Simulation summary

formula, theory, minimum atom–atom distance between film and substrate [Å], dipole potential step across the interface [eV]
WC(10-10)/BeSe(110) stack, r²SCAN+rVV10, 1.73, 1.34
I41/amd Sn(100) on R-3m CdCN2(01-12), r²SCAN+rVV10, 2.75, -0.01